Computed values

## Ru(0001) slab with an ordered (2×2) overlayer of O adatoms in threefold hcp positions (¼ monolayer), surface Ru atom (bonded to 9 Ru, and to F of the adsorbate; 1.2 Å below the adsorbate-free surface's top heavy atom) beside reacted hexafluorobutadiene (split into F (on Ru) and C4F5 (on O and Ru)), coverage = 0.99/nm2
r2SCAN on r2SCAN+rVV10 geometries results
remark: other products may be lower
ground-state q$_{Bader}$(Ru): 0.15 e
Bader charge of Ru with the core hole (hole charge included): -0.14 e

## tungsten disilicide (WSi$_{2}$) in I4/mmm, no. 139, freestanding (001) thin film (t = 1.17 nm), 9-atomic-layer slab, Si-terminated on both sides, unrelaxed spacing of 1.29 Å to the subsurface W layer
r2SCAN results
remark: this method missed its lab check on elements' work functions
Φ: 4.60 eV